DFT results

PBEsol predicts that Ag2FBr [Amm2] (at 8 GPa) has a change in volume of -13.34 %.
LDA predicts that Bi2SbS3 [P-3m1] (under 1.5 GPa pressure) has a change in volume of -2.231 %.
PBE predicts that Pb3HfSn2O9 [P4/mmm] (under 10 GPa pressure) has a change in volume of -5.569 %.
PBE+D3(BJ) gives SnCdO2 [P4mm] (under 4.5 GPa pressure) a change in volume of -10.60 %.
PBEsol gives TiWC [P3m1] (under 5 GPa pressure) a change in volume of -1.854 %.
PBE gives α-NaS (under 2 GPa pressure) a change in volume of -6.216 %.
PBE predicts that InAlSb2 [R3m] (under 1 GPa pressure) has a change in volume of -2.211 %.
PBE+D3(BJ) gives Hf2SSe2Te [P3m1] (under 2 GPa pressure) a change in volume of -4.798 %.
PBEsol gives In4AlPSb4 [P4mm] (under 2 GPa pressure) a change in volume of -4.078 %.
r²SCAN+D3(BJ) predicts that ZnAl2GeO6 [P-6m2] (under 1.5 GPa pressure) has a change in volume of -1.214 %.
r2SCAN predicts that WCu5 [P6322] (at 6 GPa) has a change in volume of -2.926 %.
rev-vdW-DF2 gives VReSe4 [P-6m2] (under 1.5 GPa pressure) a change in volume of -3.830 %.
PBE predicts that CaCdHg6S8 [P-42m] (at 8 GPa) has a change in volume of -11.51 %.
r2SCAN gives 1:2 ordered perovskite Ba3MgNb2O9 (under 10 GPa pressure) a change in volume of -5.870 %.
PBEsol predicts that Sc2O2Se [I4/mmm] (under 6 GPa pressure) has a change in volume of -5.028 %.
PBEsol predicts that Pb2SnTiO6 [P4/mmm] (under 3 GPa pressure) has a change in volume of -1.626 %.
PBE gives La2FeAlO6 [P4/mmm] (under 20 GPa pressure) a change in volume of -8.398 %.
PBEsol gives Mo4RuCo [R-3m] (under 3 GPa pressure) a change in volume of -1.397 %.
PBEsol gives PdPtTe2 [P-3m1] (under 3 GPa pressure) a change in volume of -2.308 %.
PBEsol predicts that YAlO3 [R-3] (at 8 GPa) has a change in volume of -4.085 %.
PBEsol predicts that MnTe [P6_3/mmc] (under 2 GPa pressure) has a change in volume of -4.830 %.
PBEsol predicts that Nb2VN3 [P-3m1] (at 6 GPa) has a change in volume of -1.728 %.
PBE gives KLuS2 [R-3m] (under 0.5 GPa pressure) a change in volume of -1.068 %.
PBEsol gives Lu2Pt8GaSb [R3m] (under 5 GPa pressure) a change in volume of -2.786 %.